DFT results

* anatase TiO2, (110) biaxial strain, ε = +1%: RPBE energy relative to the unstrained cell 1.483 meV/atom, mean in-plane stress, positive in tension 1.927 GPa